Formula	System	Theory	Remark	Result
slab model of the cubic HfO₂ (110) surface (Fm-3m, free-standing, 12 cation layers)	clean slab with symmetry constraints	r²SCAN+rVV10	the same calculation in HSE06 missed its lab check; keeps its phase only while its symmetry is held; the k-mesh can miss a band edge	IP (bulk VBM, average of both sides) 5.57 eV
a free-standing (111) film of 5 cation layers cut from polar orthorhombic (Pca21) Hf0.5Zr0.5O2	polar axis c, Hf and Zr in alternate planes, with 3 NH3 taken up on each face per 45 Å² cell	r²SCAN+rVV10	not checked against measurements; sensitive to the arrangement of H; the k-mesh can miss a band edge	surface ionization energy at the positive end of the polarization 3.06 eV; IP on the negative side of the polarization 4.40 eV
a free-standing (001) film of 8 cation layers cut from tetragonal (P42/nmc) ZrO2	indexed on a 3.6 × 3.6 × 5.2 Å cell, with 2 H2O taken up on each face per 26 Å² cell	r²SCAN+rVV10	not checked against measurements; it may have no barrier to the lower form; sensitive to the arrangement of H; only metastable; the k-mesh can miss a band edge	mean IE of the two faces 6.53 eV; electron affinity averaged over both surfaces 2.21 eV; calculated Eg (counting any surface states) 4.33 eV